{"formula": "ScNbO₄", "sg": "Cmmm", "case": "uniaxial [100] strain of +1.6%, laterally clamped", "xc": "DFT-LDA", "electron effective mass [m_e]": 0.78}